{"compound": "titanium orthosilicate (TiSiO4)", "space_group": "P-6m2", "system": "uniaxial strain ∥ [11-20]: +1%", "method": "DFT (PBE)", "lattice constant c [Å]": 9.117, "density [g/cm³]": 1.849, "mean distance to the nearest neighbour [Å]": 1.674, "shortest distance from O to its first shell of neighbours [Å]": 1.619, "longest distance from O to its first shell of neighbours [Å]": 1.815, "mean transverse strain [%]": -0.390}
{"compound": "In2SbBi", "space_group": "P4mm", "system": "+0.75% uniaxial strain along [100]", "method": "PBE+D3(BJ)", "lattice constant c [Å]": 4.793, "density [g/cm³]": 8.185, "mean distance to the nearest neighbour [Å]": 3.053, "shortest distance from Sb to its first shell of neighbours [Å]": 3.037, "longest distance from Sb to its first shell of neighbours [Å]": 3.043, "mean transverse strain [%]": -0.274}
{"compound": "Ge2O5SnZn", "space_group": "P3m1", "method": "rVV10", "remark": "doubtful", "lattice constant c [Å]": 14.90}
{"compound": "ordered PdSi0.25Ge0.75", "space_group": "I4mm", "system": "uniaxial strain ∥ [100]: -2.4%", "method": "DFT (PBE)", "lattice constant c [Å]": 10.47, "density [g/cm³]": 8.969, "mean distance to the nearest neighbour [Å]": 2.555, "shortest distance from Pd to its first shell of neighbours [Å]": 2.514, "longest distance from Pd to its first shell of neighbours [Å]": 3.039, "mean transverse strain [%]": 0.573}
{"compound": "Pb4S3Se2Sn", "space_group": "I4mm", "system": "uniaxial strain ∥ [100]: +1%", "method": "r2SCAN meta-GGA", "lattice constant c [Å]": 30.27, "density [g/cm³]": 7.221, "mean distance to the nearest neighbour [Å]": 2.892, "shortest distance from Sn to its first shell of neighbours [Å]": 2.739, "longest distance from Sn to its first shell of neighbours [Å]": 3.264, "mean transverse strain [%]": -0.301}
{"compound": "rhombohedral Sb", "space_group": "R-3m", "system": "-1.5% biaxial strain in the (10-10) plane", "method": "DFT (PBEsol)", "lattice constant c [Å]": 10.88, "density [g/cm³]": 6.887, "mean distance to the nearest neighbour [Å]": 2.915, "shortest distance from Sb to its first shell of neighbours [Å]": 2.915, "longest distance from Sb to its first shell of neighbours [Å]": 3.267, "strain normal to the (10-10) plane [%]": 1.346, "lab value": "unstrained Sb (A7, alpha-arsenic type, R-3m): a = 4.3, c = 11.252 Å; unstrained Sb (hexagonal, R-3m): density 6.69 g/cm³ (293 K)"}
{"compound": "TiNi2AuZn2", "space_group": "P4mm", "system": "-1.6% biaxial strain in the (100) plane", "method": "DFT (PBE)", "lattice constant c [Å]": 9.378, "density [g/cm³]": 9.867, "mean distance to the nearest neighbour [Å]": 2.567, "shortest distance from Ti to its first shell of neighbours [Å]": 2.570, "longest distance from Ti to its first shell of neighbours [Å]": 3.041, "strain normal to the (100) plane [%]": 2.876}
{"compound": "WC-type molybdenum monophosphide", "system": "(10-10) biaxial strain, ε = -1%", "method": "DFT (PBE)", "lattice constant c [Å]": 3.163, "density [g/cm³]": 7.337, "mean distance to the nearest neighbour [Å]": 2.446, "shortest distance from Mo to its first shell of neighbours [Å]": 2.446, "longest distance from Mo to its first shell of neighbours [Å]": 2.454, "strain normal to the (10-10) plane [%]": 0.825, "lab value": "unstrained MoP (WC type, P-6m2): a = 3.23, c = 3.2 Å; unstrained MoP (hexagonal, P-6m2): density 7.34 g/cm³ (298 K)"}